DFT results

With r2SCAN, we obtain for YCu6Ga6 (space group Immm) a mean Bader basin volume (Y) of 15.0 Å³, a mean Bader basin volume (Cu) of 13.1 Å³ and a mean Bader basin volume (Ga) of 15.4 Å³.
With r2SCAN+rVV10, we obtain for Cs2SrPbBr6 (space group P4/mmm) a mean Bader basin volume (Cs) of 45.6 Å³, a mean Bader basin volume (Sr) of 18.3 Å³, a mean Bader basin volume (Pb) of 23.7 Å³ and a mean Bader basin volume (Br) of 45.2 Å³.
Calculations on BaLaRh2In4 (space group Amm2, no. 38) with r2SCAN yield a mean Bader basin volume (Ba) of 25.3 Å³, a mean Bader basin volume (La) of 24.2 Å³, a mean Bader basin volume (Rh) of 23.4 Å³ and a mean Bader basin volume (In) of 24.6 Å³.
With r2SCAN+rVV10, we obtain for LaY2Se3 (space group P-3m1, no. 164) a mean Bader basin volume (La) of 23.7 Å³, a mean Bader basin volume (Y) of 16.0 Å³ and a mean Bader basin volume (Se) of 31.5 Å³.
Calculations on ordered Sr0.5Ca0.5Te (space group P4/mmm, no. 123) with r2SCAN+rVV10 yield a mean Bader basin volume (Sr) of 19.7 Å³, a mean Bader basin volume (Ca) of 15.6 Å³ and a mean Bader basin volume (Te) of 51.6 Å³.
With r2SCAN+rVV10, we obtain for TlZnGaBr4 (space group P2_1/m, no. 11) a mean Bader basin volume (Tl) of 31.8 Å³, a mean Bader basin volume (Zn) of 13.0 Å³, a mean Bader basin volume (Ga) of 24.4 Å³ and a mean Bader basin volume (Br) of 36.4 Å³.
With r2SCAN, we obtain for ordered Ba0.5Sr0.5Pd2In (space group P-6m2, no. 187) a mean Bader basin volume (Ba) of 29.3 Å³, a mean Bader basin volume (Sr) of 20.5 Å³, a mean Bader basin volume (Pd) of 25.1 Å³ and a mean Bader basin volume (In) of 24.5 Å³.
With r2SCAN+U, we obtain for Ba2VO4 (space group Pnma, no. 62) a mean Bader basin volume (Ba) of 24.0 Å³, a mean Bader basin volume (V) of 8.3 Å³ and a mean Bader basin volume (O) of 15.9 Å³.
Calculations on C10H16Cl2Si2 (space group P2_1/c, no. 14) with r2SCAN+rVV10 yield a mean Bader basin volume (Si) of 4.6 Å³, a mean Bader basin volume (C) of 13.2 Å³, a mean Bader basin volume (H) of 6.9 Å³ and a mean Bader basin volume (Cl) of 36.4 Å³.
Calculations on MgFeO3 (space group Pnma, no. 62) with r2SCAN+U yield a mean Bader basin volume (Mg) of 4.8 Å³, a mean Bader basin volume (Fe) of 6.7 Å³ and a mean Bader basin volume (O) of 12.0 Å³.
Calculations on cubic PbTiO3 (space group Pm-3m) with r2SCAN yield a mean Bader basin volume (Pb) of 18.5 Å³, a mean Bader basin volume (Ti) of 6.7 Å³ and a mean Bader basin volume (O) of 11.9 Å³.
Calculations on YSc2ZnO (space group P4/mmm) with r2SCAN yield a mean Bader basin volume (Y) of 16.6 Å³, a mean Bader basin volume (Sc) of 13.5 Å³, a mean Bader basin volume (Zn) of 34.0 Å³ and a mean Bader basin volume (O) of 12.2 Å³.
With r2SCAN, we obtain for CaAgGaF6 (space group P-31c, no. 163) a mean Bader basin volume (Ag) of 20.7 Å³, a mean Bader basin volume (Ca) of 12.4 Å³, a mean Bader basin volume (Ga) of 6.5 Å³ and a mean Bader basin volume (F) of 15.1 Å³.
With r2SCAN, we obtain for NiPdGa2 (space group P2_1, no. 4) a mean Bader basin volume (Ni) of 12.8 Å³, a mean Bader basin volume (Pd) of 16.6 Å³ and a mean Bader basin volume (Ga) of 12.4 Å³.
With r2SCAN, we obtain for ZrNi3 (space group R-3m, no. 166) a mean Bader basin volume (Zr) of 12.2 Å³ and a mean Bader basin volume (Ni) of 13.0 Å³.
With r2SCAN, we obtain for Sr2Cu3AuSb4 (space group P-4m2, no. 115) a mean Bader basin volume (Sr) of 19.7 Å³, a mean Bader basin volume (Cu) of 16.8 Å³, a mean Bader basin volume (Au) of 25.3 Å³ and a mean Bader basin volume (Sb) of 29.3 Å³.
With r2SCAN, we obtain for AuTiS2 (space group P63/mmc) a mean Bader basin volume (Au) of 24.2 Å³, a mean Bader basin volume (Ti) of 9.7 Å³ and a mean Bader basin volume (S) of 21.2 Å³.
With r2SCAN, we obtain for Mg2SeS (space group P-4m2) a mean Bader basin volume (Mg) of 6.6 Å³, a mean Bader basin volume (Se) of 44.3 Å³ and a mean Bader basin volume (S) of 40.2 Å³.
With r2SCAN, we obtain for MgVRhIr (space group F-43m, no. 216) a mean Bader basin volume (Mg) of 4.7 Å³, a mean Bader basin volume (V) of 9.5 Å³, a mean Bader basin volume (Rh) of 19.0 Å³ and a mean Bader basin volume (Ir) of 22.9 Å³.
With r2SCAN, we obtain for Rb2CaSnO4 (space group I-4, no. 82) a mean Bader basin volume (Rb) of 26.9 Å³, a mean Bader basin volume (Ca) of 13.8 Å³, a mean Bader basin volume (Sn) of 14.4 Å³ and a mean Bader basin volume (O) of 20.3 Å³.
Calculations on Ta3MnB7 (space group Cmcm, no. 63) with r2SCAN yield a mean Bader basin volume (Ta) of 11.8 Å³, a mean Bader basin volume (Mn) of 8.4 Å³ and a mean Bader basin volume (B) of 7.9 Å³.
Calculations on Au12In5Si2 (space group C2/m, no. 12) with r2SCAN yield a mean Bader basin volume (Au) of 21.5 Å³, a mean Bader basin volume (In) of 17.8 Å³ and a mean Bader basin volume (Si) of 11.6 Å³.
Calculations on La5NiGa2 (space group Pbam, no. 55) with r2SCAN yield a mean Bader basin volume (La) of 27.3 Å³, a mean Bader basin volume (Ni) of 27.6 Å³ and a mean Bader basin volume (Ga) of 34.2 Å³.
Calculations on BaRh2In (space group P6_3/mmc, no. 194) with r2SCAN yield a mean Bader basin volume (Ba) of 30.4 Å³, a mean Bader basin volume (Rh) of 24.4 Å³ and a mean Bader basin volume (In) of 24.6 Å³.